Simulation summary

r2SCAN predicts that brownmillerite Sr2ScGaO5 has a Fröhlich polaron constant α of conduction electrons of 2.16, a polaronic binding energy of a conduction electron of 142 meV, a polaron effective mass m*_p (electron) of 0.72 mₑ, a hole polaron coupling constant (Froehlich alpha) of 3.52, a hole polaron binding energy of 238 meV and an average LO phonon energy of 64 meV.